With r2SCAN+rVV10, we obtain for magnesium chloride (0001) with a KTbS₂(101̄4) overlayer a W_sep of 0.199 J/m2, a shortest interatomic distance across the interface of 3.27 Å and an interfacial dipole shift of 0.243 eV. With r2SCAN+rVV10, we obtain for boron(011̄2) with a Ta₄N₅(001) overlayer (remark: this method failed a lab check: work of separation) a W_sep of 2.75 J/m2. With r2SCAN+rVV10 with HSE06 band edges, we obtain for barium hexafluorotitanate (112̄0) covered by beryllium selenide (111)B, lattice match 4 a VBM of BeSe relative to BaTiF₆ of 5.84 eV and a CBM of BeSe relative to BaTiF₆ of 2.54 eV. With r2SCAN+rVV10, we obtain for P21/m TiS3(001) on I4/mmm CaO2(001) a W_sep of 0.393 J/m2, a shortest interatomic distance across the interface of 3.19 Å and an interfacial dipole shift of 0.111 eV. Calculations on Al₀.₆₈₇₅Ga₀.₃₁₂₅As/gallium arsenide grown on Al₀.₆₈₇₅Ga₀.₃₁₂₅As(001) with HSE06+SOC yield a CBM of GaAs relative to Al₀.₆₈₇₅Ga₀.₃₁₂₅As of -0.276 eV, a VBM of Al₀.₆₈₇₅Ga₀.₃₁₂₅As relative to GaAs of -0.411 eV, a theoretical E_g(Al₀.₆₈₇₅Ga₀.₃₁₂₅As) of 1.97 eV and a theoretical E_g(GaAs) of 1.28 eV. With r2SCAN+rVV10, we obtain for LuMg(111) with a gold(111) overlayer a W_sep of 3.80 J/m2, a shortest interatomic distance across the interface of 2.64 Å and a work function difference (Au minus LuMg) of 2.27 eV. With r²SCAN, we obtain for a platinum/InAlAs₂(001) stack an interface energy E_int of -1.51 J/m2. Calculations on indium monotelluride (111) with a PdCu₃(111) overlayer with r2SCAN+rVV10 yield a W_sep of 1.84 J/m2, a shortest interatomic distance across the interface of 2.64 Å and a work function difference (PdCu₃ minus InTe) of 0.876 eV.